Calculated properties

r²SCAN gives tetragonal Sr2FeAlO6 (strontium iron aluminum oxide) (P4/mmm) a shear modulus of 105 GPa and a Young's modulus of 261 GPa.

r²SCAN+rVV10 gives L12 Ag3Au (Pm-3m) a shear modulus of 33 GPa and a Young's modulus of 91 GPa.

r²SCAN gives Y2Ge (Pnma) a shear modulus of 39 GPa and a Young's modulus of 99 GPa.

r²SCAN gives Fe3Ge (Pm-3m) a shear modulus of 74 GPa and a Young's modulus of 193 GPa.

r²SCAN predicts that rhombohedral intermetallic Au5In (R32) has a shear modulus of 18 GPa and a Young's modulus of 53 GPa.

r²SCAN predicts that hexagonal Ni2VTe3 (nickel vanadium telluride) (P6_3/mmc) has a shear modulus of 33 GPa and a Young's modulus of 84 GPa.

r²SCAN gives tetragonal intermetallic Fe5Ni4 (I4/mmm) a shear modulus of 66 GPa and a Young's modulus of 177 GPa.

r²SCAN predicts that π-phase Mg3FeAl9Si5 has a shear modulus of 55 GPa and a Young's modulus of 137 GPa.

r²SCAN gives orthorhombic Ag2BiO3 (silver bismuth oxide) (Pnn2) a shear modulus of 13 GPa and a Young's modulus of 37 GPa.

r²SCAN gives orthorhombic Rb5YO4 (rubidium yttrium oxide) (Pmmn) a shear modulus of 8 GPa and a Young's modulus of 23 GPa.

r²SCAN predicts that orthorhombic CaNiAs2 (calcium nickel arsenide) (Cmcm) has a shear modulus of 31 GPa and a Young's modulus of 83 GPa.

r²SCAN predicts that orthorhombic YInN2 (yttrium indium nitride) (Pmma) has a shear modulus of 50 GPa and a Young's modulus of 134 GPa.

r²SCAN gives triclinic Ba2As2O7 (P-1) a shear modulus of 21 GPa and a Young's modulus of 55 GPa.

r²SCAN+rVV10 predicts that rhombohedral NaSmTe2 (sodium samarium telluride) (R-3m) has a shear modulus of 21 GPa and a Young's modulus of 52 GPa.

r²SCAN gives tetragonal Ba5Bi2O2 (barium bismuth oxide) (P4/mmm) a shear modulus of 17 GPa and a Young's modulus of 44 GPa.

r²SCAN gives ZrCu4Si2 (P42/mnm) a shear modulus of 71 GPa and a Young's modulus of 185 GPa.

r²SCAN+rVV10 gives orthorhombic Hf2ZrN4 (hafnium zirconium nitride) (Cmcm) a shear modulus of 143 GPa and a Young's modulus of 361 GPa.

r²SCAN predicts that triclinic Ba13Nb14O42 (barium niobium oxide) (P-1) has a shear modulus of 102 GPa and a Young's modulus of 260 GPa.

r²SCAN predicts that Sc4Zr3O12 (R-3) has a shear modulus of 96 GPa and a Young's modulus of 248 GPa.

r²SCAN predicts that CaCu3Al2 (P6/mmm) has a shear modulus of 53 GPa and a Young's modulus of 133 GPa.

r²SCAN gives monoclinic Zn(N3)2 (C2) a shear modulus of 8 GPa and a Young's modulus of 21 GPa.

r²SCAN gives Ba2YGaTe5 (Cmc21) a shear modulus of 15 GPa and a Young's modulus of 40 GPa.

r²SCAN+rVV10 gives orthorhombic Cu2CdSiTe4 (Pmn2_1) a shear modulus of 24 GPa and a Young's modulus of 62 GPa.

r²SCAN gives rhombohedral Zr2CN (R-3m) a shear modulus of 180 GPa and a Young's modulus of 436 GPa.

r²SCAN gives tetragonal intermetallic PdPt8 (I4/mmm) a shear modulus of 60 GPa and a Young's modulus of 167 GPa.

r²SCAN predicts that cubic Ti7NbN8 (titanium niobium nitride) (Fm-3m) has a shear modulus of 197 GPa and a Young's modulus of 485 GPa.

LDA gives TaCr2 (P63/mmc) a shear modulus of 85 GPa and a Young's modulus of 231 GPa.

r²SCAN gives Hg8Se7S (F-43m) a shear modulus of 13 GPa and a Young's modulus of 36 GPa.

r²SCAN+rVV10 predicts that tetragonal TiSnO4 (titanium tin oxide) (P-42_1m) has a shear modulus of 106 GPa and a Young's modulus of 276 GPa.

r²SCAN predicts that tetragonal intermetallic CaAu4Zn2 (I4/mmm) has a shear modulus of 20 GPa and a Young's modulus of 57 GPa.

r²SCAN gives cubic Co20Al3B6 (cobalt aluminum boride) (Fm-3m) a shear modulus of 109 GPa and a Young's modulus of 280 GPa.

r²SCAN predicts that orthorhombic SrAg2SiS4 (I222) has a shear modulus of 20 GPa and a Young's modulus of 52 GPa.